Computed values

r2SCAN+rVV10 gives the 180° ferroelectric domain wall on (100) in tetragonal KNbO$_{3}$ (both lattice directions normal to the polar axis strained by -3%) (remark: this method missed its lab check) a domain wall thickness 2ξ from a hyperbolic tangent fit of 2.0 Å.
r2SCAN+rVV10 gives the reaction MoO2Cl2 → MoO2Cl* + Cl* (dissociative adsorption) on bare GaAs(110) surface (in-plane supercell area 1.35 nm²) a d_Mo-As (new bond, final state) of 2.46 Å and a d_Cl-Ga (new bond, final state) of 2.18 Å.
PBEsol ΔSCF on r2SCAN+rVV10 geometries gives a surface Ru atom (bonded to 2 H and 9 Ru; level with the adsorbate-free surface's top heavy atom; one of 2 alike) beside reacted NH2 (turned into NH3 (with H from the slab, on Ru)) on Ru(0001), with a full layer of H in fcc hollows (coverage 0.99 per nm²) (remark: other products may be lower) a Ru 3d5/2 BE (vs. E$_{F}$, one-point calibration to experiment) of 279.72 eV and a Ru 3d5/2 chemical shift referenced to the substrate's own Ru 3d5/2 line of -0.28 eV.
HSE06 predicts that an N atom (bonded to 3 Si at 1.70 to 1.74 Å; 1.1 Å into the amorphous SiO2 from the interface) in a stack of SiO2 on Si3N4 (remark: one small model of the interface) has an IAO atomic charge of nitrogen in the electronic ground state of -1.17 e.
CCSD(T)//PBE0-D3(BJ) gives the gas-phase reaction PH2(NHMe) → PH2 + NHMe (remark: not checked against measurements) a bond dissociation enthalpy, ΔH_298 of 297.7 kJ mol⁻¹.
RPBE//r2SCAN+rVV10 predicts that the etch step CH3F(g) → CH3 (on 1 N) + F (on 1 Ga) (CH3F breaking its C-F bond) on bare (10$\bar{1}$0) surface of GaN (A$_{cell}$ = 0.99 nm²) (remark: not checked against measurements) has an energy change on adsorption of the intact reactant (negative if bound) of -0.07 eV and a reaction energy ΔE$_{r}$ (product relative to isolated reactants) of -2.08 eV.
r2SCAN-D4//ωB97X-D3(BJ) predicts that gaseous Al(OMe)3 (name: trimethoxoaluminium) (remark: not checked against measurements) has a vertical IE of 9.30 eV and an IE_ad (rearranged cation structure) of 8.88 eV.
RPBE ΔSCF on r2SCAN+rVV10 geometries gives a Sn atom (bonded to 4 N, and to O and Ir of the surface) of intact adsorbed Sn(NMe2)4 on (2×2) phase of fcc-site O on Ir(111) at 1/4 ML coverage (coverage 0.98 × 10¹⁴ cm⁻²) (remark: its lab check passed, but had no case like this; partly dissociated, with a bond stretched by over 18%; its calibration, in a metal, may not carry over) a Sn 3d5/2 BE (vs. E$_{F}$, one-point calibration to experiment) of 485.29 eV.